Calculated properties

[optB86b-vdW] MoPd₅(010) surface (No. 65), slab thickness = 17.4 Å: work function φ = 4.8 eV
[GGA-PBEsol] Fe2Pt (I41/amd), (001) surface, 5.6 Å film: work function φ = 5.0 eV
[vdW-DF-cx] TiNbMo₂N₄(112̄0) surface (No. 187), slab thickness = 5.7 Å: work function φ = 3.4 eV
[HSE06 hybrid DFT] GaAl₂C(101̄0) surface (No. 194), slab thickness = 7.9 Å (remark: doubtful): work function φ = 4.2 eV
[r2SCAN meta-GGA] YHfCoAs₂(112̄0) surface (No. 186), slab thickness = 8.0 Å (remark: doubtful): work function φ = 3.7 eV
[HISS] Y₃Rh₂NiIn₃(101̄0) surface (No. 189), slab thickness = 6.4 Å: work function φ = 3.2 eV
[HSE06 hybrid DFT] MoPd₄(101̄1) surface (No. 166), slab thickness = 9.5 Å: work function φ = 4.6 eV
[HSEsol] ScPtIn₂(001) surface (No. 63), slab thickness = 15.1 Å: work function φ = 4.1 eV
[r2SCAN meta-GGA] BSi₂As(110) surface (No. 122), slab thickness = 7.2 Å: work function φ = 4.7 eV
[HISS] Pt₃Ag(112̄0) surface (No. 166), slab thickness = 4.1 Å: work function φ = 4.8 eV
[DFT-LDA] MnNi3Ga2 (P-3m1), (10-10) surface, 10.5 Å film: work function φ = 4.9 eV
[MS1] YAuSi (P-6m2), (11-20) surface, 4.3 Å film: work function φ = 3.8 eV